DFT results

formula	symmetry	method	remark	E_form [eV/atom]
Pd3Ag3Sn2	P-6m2, #187	DFT-PBEsol	-	-0.27
LiBa2AgAs2	P-6m2, #187	DFT (LDA)	-	-0.91
CrNb2CN2	Immm, #71	hybrid DFT (HSE06)	-	-0.77
Ir2GaAl	P4/mmm, #123	MACE-MPA-0 (machine-learned potential)	-	-0.68
IrRuSi2	Pmn21, #31	PET-OMat-S (machine-learned potential)	-	-0.64
Ti2As	P4/nmm, #129	DFT (LDA)	-	-0.97
V3Te2	I4/mmm, #139	DFT (r2SCAN)	doubtful: it includes the strain energy of another functional's geometry	-0.23
Pb3SnO	Pm-3m, #221	LAK	-	-0.37
HfPtS4	P-3m1	r²SCAN+D3(BJ)	-	-1.20
tetragonal LaVO4	I41/amd	optB88-vdW	-	-3.35
Ge3Si11	R3m, #160	AM05	doubtful: it includes the strain energy of another functional's geometry	0.02
PbSc2GeO6	R3, #146	DFT-PBEsol	-	-2.47